Calculated properties

formula	symmetry	case	functional	root-mean-square displacement of H along one axis at 298 K by r2SCAN [Å]
LiPtH2	P4/mmm	element: H	r2SCAN, harmonic	0.173
LaReH9	P-6m2	element: H	r2SCAN, harmonic	0.160
tetragonal LiPtH	#123	element: H	r2SCAN, harmonic	0.148